First-principles data

STl2 in P-3 was studied in HSE06+D3, where its magnetic moment equals 0.00 μ_B/atom.